Simulation summary

* Cl-terminated Ge(100)-(2×1) (one Cl per dimer atom), surface Ge atom (bonded to 3 Ge, and to N of the adsorbate; 1.8 Å below the adsorbate-free surface's top heavy atom) beside reacted Hf(NMe2)4 (turned into C8H24ClHfN4 (with Cl from the slab, on Ge)), coverage 0.78 per nm²: HSE06 ΔSCF on r2SCAN+rVV10 geometries (remark: its lab check passed, but had no case like this; a 3p hole stands in for the 3d one; other products may be lower; less sure, as electrons probably drifted into a level that the hole pulls down) Ge 3d5/2 core-level binding energy (CLBE, from the surface's pre-adsorption vacuum level, aligned to one measured peak) 35.92 eV, XPS chemical shift of Ge 3d5/2 from the substrate component 0.55 eV
* α-cristobalite SiO2(101) with 4.9 single silanols per nm², Ge atom (in C8H24GeO2SbSi2; bonded to 2 O and Sb, and to O of the surface) of the adsorbed product of the step O-Ge(OMe)3* + Sb(SiMe3)3 → O-Ge(OMe)2(Sb(SiMe3)2)* + SiMe3(OMe) (earlier: Ge(OMe)4 binds at O-H and loses OMe as MeOH), coverage 0.61 per nm²: PBEsol ΔSCF on r2SCAN+rVV10 geometries (remark: its lab check passed, but had no case like this; a 3p hole stands in for the 3d one; the product may have lower forms; less sure, as electrons probably drifted into a level that the hole pulls down) Ge 3d5/2 core-level binding energy (CLBE, from the surface's pre-adsorption vacuum level, aligned to one measured peak) 36.88 eV
* bare Si0.5Ge0.5(100) slab with surface dimers buckled in a p(2 × 2) pattern, surface Ge atom (bonded to 2 Si and Ge, and to Si of the adsorbate; 0.5 Å below the adsorbate-free surface's top heavy atom) beside reacted Si2Cl6 (split into Cl5Si2 (on Ge) and Cl (on Si)), coverage 0.82 per nm²: r2SCAN ΔSCF on r2SCAN+rVV10 geometries (remark: its lab check passed, but had no case like this; one random arrangement of the alloy; a 3p hole stands in for the 3d one; other products may be lower) Ge 3d5/2 core-level binding energy (CLBE, from the surface's pre-adsorption vacuum level, aligned to one measured peak) 34.17 eV, XPS chemical shift of Ge 3d5/2 from the substrate component 0.25 eV, Ge 3d5/2 XPS shift due to initial-state effects, measured from the substrate's own peak 0.20 eV, final-state contribution to the Ge 3d5/2 core-level shift relative to the substrate peak 0.05 eV